Simulation summary

Within BEEF-vdW on rescaled rev-vdW-DF2 geometries, inward diffusion of Si at the stepped Mo(321) surface (1.8 Si atoms/nm², from its most stable site on the surface to that 2.15 to 4.3 Å deep) (remark: not checked against measurements; a whole plane shifted sideways, so it may depend on the slab's size; a lower route may have been missed; the saddle leads to a state with a displaced host atom) is found to have an overall activation barrier Ea (not ZPE-corrected) of 6.60 eV. The reaction Si-H* + Al(acac)3 → Si-Al(acac)2* + Hacac (ligand exchange on a hydrogen-ended surface) on dimerized silicon (100)-(2×1) with one Si–H bond per dimer atom (1.18 nm² cell) was studied in HSE06-D3(BJ)//r²SCAN+rVV10 (remark: not checked against measurements; crowded by its periodic images; includes a rearrangement after desorption), where its overall barrier for reaction and desorption, taken as the largest uphill energy difference from any earlier to any later state equals 2.18 eV. Within HSE06-D3(BJ)//r²SCAN+rVV10, the ligand transfer F* + AlCl3 → Cl* + AlFCl2, which hands Cl to a top Zr atom (originally bonded to 5 F and 3 O) on fluorinated monoclinic ZrO2(-111), with 18.0 F per nm² (1.33 nm² cell) (remark: r2SCAN+rVV10 missed its lab check on barriers; a higher saddle may lie on the way; a more strongly bound state lies off this path; the starting site has a lower form; the surface is metastable, as it has a lower form) is found to have an effective barrier including desorption, defined as the largest rise from any state to a later state of 1.68 eV. outward diffusion of B at the Si-terminated NiSi2(111) surface (2.0 B atoms/nm², from its most stable site up to 2.58 Å deep to that on the surface) was studied in rev-vdW-DF2 (remark: not checked against measurements; a host atom moved far off its site; metastable, as a structure with a displaced host atom lies lower; a lower route may have been missed; a lower minimum on the inner side makes the barrier from there higher; the saddle leads to a state with a displaced host atom), where its overall activation barrier Ea (not ZPE-corrected) equals 0.34 eV. outward diffusion of H at the Si-terminated hexagonal MoSi2(10-11) surface (the most weakly bound atom of an adsorbed layer of 9.8 H atoms/nm² (7 per cell), with the others left on the surface, from its most stable site up to 2.15 Å deep to that on the surface) was studied in BEEF-vdW on rescaled rev-vdW-DF2 geometries (remark: not checked against measurements), where its overall activation barrier Ea (not ZPE-corrected) equals 0.12 eV. The etch step (*O)SiF3 + HF(g) + NH3(g) → *OH + NH3(g) + SiF4(g) (HF breaking the last Si-O back bond, with NH3 as the proton's relay; once the site has reacted with 2 HF) on α-cristobalite SiO2(101) surface with 4.9 NH2 groups per nm² (1.63 nm² cell) was studied in RPBE//r²SCAN+rVV10 (remark: r2SCAN+rVV10 missed its lab check on barriers; a better way to the gas may need less; the surface is metastable, as it has a lower form), where its overall reaction barrier, taken as the greatest climb from any state to a later one on the energy profile including desorption equals 0.72 eV. Within RPBE//r²SCAN+rVV10, the reaction O-H* + HfCl4 → O-HfCl3* + HCl (first ligand exchange) on OH-terminated β-Ga2O3(010) with 5.8 terminal OH/nm² plus 5.8 bridging OH/nm² (1.37 nm² cell) (remark: r2SCAN+rVV10 missed its lab check on barriers; a higher saddle may lie on the way; the path ends above the lowest product, and the step's own rise may be far lower) is found to have an energetic span of the reaction path, desorption included (largest rise from any state to a later one) of 1.56 eV. Within r²SCAN+rVV10, the etch step *RuCl3 + *Cl → RuCl4(g) (the Ru is an adatom, and takes Cl from the terrace) on RuAl(110) with 4.0 Cl per square nanometre adsorbed on its terrace (1.00 nm² cell) (remark: not checked against measurements; a structure isn't fully relaxed; r2SCAN+rVV10's magnetism here may be an artefact; the open-shell product is less sure) is found to have an effective barrier including desorption, defined as the largest rise from any state to a later state of 6.13 eV.